| formula | symmetry | case | functional | result |
|---|---|---|---|---|
| B2O3 | C2 | gap: HSE06, wavelength: 200, thickness: 500 | r²SCAN+rVV10 with independent particles and HSE06's gap | spread of the onset of absorption between polarisations 0.22 eV; absorption coefficient at 200 nm 0.00 per μm; electronic permittivity by independent particles 2.24; Abbe number 76.9 |
| K2PdH2 | Fdd2 | gap: HSE06, wavelength: 589, thickness: 500 | r²SCAN with independent particles and HSE06's gap | spread of the onset of absorption between polarisations 0.42 eV; absorption coefficient at 589 nm 0.00 per μm; limiting solar efficiency of a film 500 nm thick 14.2 %; electronic permittivity by independent particles 3.99 |
| trigonal antimony triiodide | - | - | r²SCAN with independent particles and HSE06's gap | spread of the onset of absorption between polarisations 0.00 eV |
| monoclinic Ag2CuK3As2 | C2/m | gap: HSE06, wavelength: 589, thickness: 500 | r²SCAN with independent particles and HSE06's gap | spread of the onset of absorption between polarisations 0.75 eV; absorption coefficient at 589 nm 5.79 per μm; limiting solar efficiency of a film 500 nm thick 24.8 %; electronic permittivity by independent particles 7.38 |
| MgIn2Se4 | P-1 | gap: HSE06, wavelength: 1550, thickness: 500 | r²SCAN with independent particles and HSE06's gap | spread of the onset of absorption between polarisations 0.14 eV; absorption coefficient at 1550 nm 0.00 per μm; limiting solar efficiency of a film 500 nm thick 17.9 %; electronic permittivity by independent particles 6.18 |
| triclinic PbBrCl3 | P-1 | gap: HSE06, wavelength: 589, thickness: 500 | r²SCAN+rVV10 with independent particles and HSE06's gap | spread of the onset of absorption between polarisations 0.36 eV; absorption coefficient at 589 nm 0.00 per μm; limiting solar efficiency of a film 500 nm thick 1.4 %; electronic permittivity by independent particles 4.63; Abbe number 15.3 |
| orthorhombic silicon dibromide | Pnma | - | r²SCAN with independent particles and HSE06's gap | spread of the onset of absorption between polarisations 2.09 eV |
| tetragonal tungsten trioxide | P4/nmm | - | r²SCAN+D4 with independent particles and HSE06's gap | spread of the onset of absorption between polarisations 1.36 eV |
| Sr3WN4 | P-421c | gap: own, wavelength: 589, thickness: 500 | r²SCAN with independent particles and r²SCAN's gap | spread of the onset of absorption between polarisations 0.11 eV; absorption coefficient at 589 nm 0.00 per μm; limiting solar efficiency of a film 500 nm thick 7.6 %; electronic permittivity by independent particles 5.82 |
| Zn2SiO4 | I-42d | gap: HSE06, wavelength: 589, thickness: 500 | r²SCAN with independent particles and HSE06's gap | spread of the onset of absorption between polarisations 0.05 eV; absorption coefficient at 589 nm 0.00 per μm; limiting solar efficiency of a film 500 nm thick 0.0 %; electronic permittivity by independent particles 3.00; Abbe number 51.8 |
| monoclinic KB2PO6 | Cc | gap: HSE06, wavelength: 250, thickness: 500 | r²SCAN+rVV10 with independent particles and HSE06's gap | spread of the onset of absorption between polarisations 0.45 eV; absorption coefficient at 250 nm 0.00 per μm; limiting solar efficiency of a film 500 nm thick 0.0 %; electronic permittivity by independent particles 2.24; Abbe number 88.9 |
| rhombohedral TiMgCl6 | R3 | gap: G0W0, wavelength: 238, thickness: 500 | r²SCAN+rVV10 with independent particles and G0W0's gap | spread of the onset of absorption between polarisations 0.09 eV; absorption coefficient at 238 nm 58.69 per μm; limiting solar efficiency of a film 500 nm thick 0.0 %; electronic permittivity by independent particles 3.59; Abbe number 21.2 |
| rhombohedral InLaO2 | R-3m | - | an independent-particle absorption spectrum (r²SCAN, shifted to G0W0's gap) | spread of the onset of absorption between polarisations 0.49 eV; calculated height of the onset of absorption above the band gap 0.00 eV |
| hexagonal InMgP3O9 | P-6c2 | gap: HSE06, wavelength: 589, thickness: 500 | r²SCAN with independent particles and HSE06's gap | spread of the onset of absorption between polarisations 1.51 eV; absorption coefficient at 589 nm 0.00 per μm; electronic permittivity by independent particles 2.90; Abbe number 31.1 |
| Ge2ICl3 | Pm | gap: HSE06, wavelength: 589, thickness: 500 | r²SCAN with independent particles and HSE06's gap | spread of the onset of absorption between polarisations 1.30 eV; limiting solar efficiency of a film 500 nm thick 25.4 %; electronic permittivity by independent particles 4.33 |
| trigonal MgAgYS3 | P3m1 | gap: HSE06, wavelength: 589, thickness: 500 | PBEsol with independent particles and HSE06's gap | spread of the onset of absorption between polarisations 0.05 eV; absorption coefficient at 589 nm 0.00 per μm; limiting solar efficiency of a film 500 nm thick 2.4 %; electronic permittivity by independent particles 5.85; Abbe number 12.6 |